{"compound": "RbBBr3", "space_group": "Pnnm", "method": "r2SCAN+rVV10", "hole effective mass along a [mₑ]": 1.5, "mh* along c [mₑ]": 4.1, "b-axis hole mass mh,b [mₑ]": 11}
{"compound": "GdHCl2", "space_group": "P6_3/mmc", "method": "r2SCAN+rVV10", "in-plane (ab) hole effective mass [mₑ]": 2.2, "mh* along c [mₑ]": 1.4}